DFT results

CuTiO3 (space group Imm2) by r2SCAN+U => formation energy from the elements -2.22 eV atom⁻¹
BaHgS2 (space group Pa-3) by r2SCAN+rVV10 => formation energy from the elements -1.36 eV atom⁻¹
Li2LuHfN3 (space group R3m) by r2SCAN meta-GGA => formation energy from the elements -1.53 eV atom⁻¹
HgCd4S5 (space group R3m) by HSE06+D3 => formation energy from the elements -0.64 eV atom⁻¹